vdW-DF2 gives orthorhombic Hf2 Mg3 Pd6 Zr1 (Immm) a density of states within about 0.4 eV of the Fermi level of 0.677 states/eV per atom. r²SCAN predicts that tetragonal C6 Hf1 Ta2 V3 (P4mm) has a density of states within about 0.4 eV of the Fermi level of 0.511 states/eV per atom. GGA-PBEsol predicts that trigonal C6 Ti1 V2 W3 (P3m1) has a density of states within about 0.4 eV of the Fermi level of 0.481 states/eV per atom, a shear modulus (Hill average) of 186.4 GPa, a Young's modulus (Hill average) of 473.6 GPa, an elastic constant C11 of 579.8 GPa, an elastic constant C12 of 189.0 GPa and an elastic constant C13 of 256.7 GPa. r²SCAN predicts that La3GeSeS (C2) has a density of states within about 0.4 eV of the Fermi level of 0.350 states/eV per atom, a highest zone-centre vibration of the computed cell of 216.9 cm⁻¹ and an energy of mixing from La3GeSe2 and La3GeS2 in the Immm structure of 4.379 meV/atom.